DFT results

Q: What does LDA give for a sheet of In3Ga3S3TeSe2 (remark: doubtful)?
A: The IP is 5.75 eV.